First-principles data

1. Ti2CuSb3 (P-4m2), (001) surface, slab: large: r²SCAN r²SCAN adsorption energy of F -0.843 eV
2. tetragonal Zr<sub>2</sub>Cu, (110)-oriented surface: r²SCAN r²SCAN adsorption energy of F -2.995 eV
3. Li<sub>5</sub>Ni<sub>9</sub>P<sub>7</sub> (P-6, #174), (10-10)-oriented surface: r²SCAN r²SCAN adsorption energy of F -1.329 eV
4. half-Heusler TiIrSn, (100)-oriented surface, slab: large: r²SCAN r²SCAN adsorption energy of F -1.417 eV
5. ZrTiSi<sub>2</sub> (Pmn2<sub>1</sub>, #31), (010)-oriented surface, slab: large: r²SCAN r²SCAN adsorption energy of F -2.837 eV
6. HfTiAs (I4/mmm, #139), (001)-oriented surface, slab: large: r²SCAN r²SCAN adsorption energy of F -2.697 eV
7. Hf<sub>2</sub>ZrN (C2/c, #15), (310)-oriented surface, slab: large: r²SCAN r²SCAN adsorption energy of F -3.407 eV
8. HfPdGe (Pnma), (210) surface: r²SCAN r²SCAN adsorption energy of F -2.068 eV
9. CaAl<sub>2</sub>Si<sub>2</sub> (P-3m1, #164), (10-11)-oriented surface: r²SCAN r²SCAN adsorption energy of F -1.646 eV
10. Ti<sub>2</sub>Ga<sub>3</sub> (P4/m, #83), (121)-oriented surface: r²SCAN r²SCAN adsorption energy of F -2.175 eV
11. η-Hf<sub>3</sub>N<sub>2</sub>, (0001)-oriented surface, slab: large: r²SCAN r²SCAN adsorption energy of F -2.94 eV
12. Nb<sub>2</sub>Ru (P-3m1, #164): r²SCAN r²SCAN adsorption energy of F -2.044 eV